DFT results

* SiGe₃O₈ (#71), -1% biaxial strain in the (001) plane: PBE (remark: doubtful) hole mass (harmonic mean over directions) 1.345 m_e
* In₂GaScN₄ (#82): PBE calculated smallest direct gap 1.798 eV
* Sc₃C₂I (#164): GW (G0W0 from PBE) calculated band gap 0.89 eV
* CoNiAl₄ (#166): PET-OMat-S (machine-learned potential) (remark: without LO-TO splitting) highest zone-center phonon 310 cm⁻¹
* SnGeSi (Cm): PBE lattice constant a 13.89 Å, lattice constant b 4.204 Å, lattice constant c 5.973 Å, density 4.617 g/cm³, mean distance to the nearest neighbour 2.499 Å, β of the conventional cell 115.1 °
* Ga₃AsP₂O₁₂ (#5): MACE-MPA-0+D3(BJ) (machine-learned potential) volume 13.4 Å³ per atom
* HfNbN₂ (#141): LDA density of states within about 0.2 eV of the Fermi level 0.440 states/eV per atom
* Mg2SnSiO6 (R3), +2.25% biaxial strain in the (10-10) plane: PBE0@PBE calculated band gap 5.61 eV
* SrTi₂HfO₆ (#123): LAK density of states within about 0.2 eV of the Fermi level 0.489 states/eV per atom
* LiAuTaCl₆ (#146): MS2 density of states within about 0.2 eV of the Fermi level 0.639 states/eV per atom
* ZrSiGe₂ (#115): r2SCAN formation energy 0.28 eV per atom
* TaW (#65), +1.5% uniaxial strain along [100]: PBEsol calculated band gap 0.00 eV
* Co₄GeSi (#26), no spin: LDA (VWN) density of states within about 0.4 eV of the Fermi level 1.089 states/eV per atom
* InAlSb₂ (#8): PBE volume 26.0 Å³ per atom
* L12 FePt₃: PBE (remark: not the ground state) magnetic moment 1.08 μB per atom; vs lab value: FePt3 (disordered, Fm-3m): saturation moment per atom 1 μB (disordered by plastic deformation, 24.9 at.% Fe)
* Cu₂WS₂Se₂, 2D sheet: PW91 calculated smallest direct gap 1.807 eV
* Ga2PSb (P-4m2): PBE+D3(BJ) (remark: without LO-TO splitting) highest zone-center phonon 331 cm⁻¹
* W₃MoTeSe₇ (#6), +3% biaxial strain in the (001) plane, other dimensions held: GFN1-xTB (tight binding) (remark: doubtful: it relaxed to a cell whose proportions differ from the given one's by over 8%) energy relative to the unstrained cell 22.41 meV/atom, mean in-plane stress, positive in tension 5.747 GPa
* InAlO₃, 2D sheet, on the lattice of GaAlO3: PBEsol+SOC (remark: doubtful) hole mass (harmonic mean over directions) 6.165 m_e
* TiNbN₂ (#123), +2.4% biaxial strain in the (110) plane: r2SCAN lattice constant a 3.092 Å, lattice constant c 4.428 Å, density 6.623 g/cm³, mean distance to the nearest neighbour 2.151 Å, shortest distance from Ti to its first shell of neighbours 2.151 Å, longest distance from Ti to its first shell of neighbours 2.222 Å
* paraelectric lithium niobate: HSE06@PBE calculated band gap 4.63 eV; vs lab value: LiNbO3 (R3c): band gap 4.0 eV (approximate value)
* Zr2PtCu (P4/mmm): PET-OMat-S (machine-learned potential) volume 18.1 Å³ per atom
* NbW₂S₆, 2D sheet, +2.4% uniaxial strain along a shortest lattice vector: GFN1-xTB (tight binding) density of states within about 0.2 eV of the Fermi level 0.601 states/eV per atom, energy relative to the unstrained cell 4.166 meV/atom, uniaxial stress, positive in tension 1.910 N/m
* Sc2NbVGa4Sb4 (C222): rSCAN density of states within about 0.4 eV of the Fermi level 0.469 states/eV per atom
* LaFe₂Si₂ (#139): RPBE volume 16.8 Å³ per atom
* galaxite (manganese aluminate): LDA+U electron effective mass 0.37 electron masses
* TaNbCN (#156), +1% uniaxial strain along [1-100]: PBE volume 11.3 Å³ per atom
* LuSi₂NbO₈ (#119), -3% biaxial strain in the (001) plane: PBEsol (remark: doubtful) energy relative to the unstrained cell 26.75 meV/atom
* GaAl₂N₃ (#156), -0.75% biaxial strain in the (10-10) plane: GLLB-SC electron effective mass 0.27 electron masses
* MoSeTe (#186): PET-MAD-S 1.6 (machine-learned potential) (remark: doubtful: it includes the strain energy of another functional's geometry) energy relative to the C2/m order 5.506 meV/atom
* B2 cobalt aluminide (#221), on the lattice of CoFe: PBE density of states within about 0.2 eV of the Fermi level 0.375 states/eV per atom, largest spin moment on one atom 0.000 μB
* PtPb₃Se₃Te (#123): MS2 density of states within about 0.2 eV of the Fermi level 0.348 states/eV per atom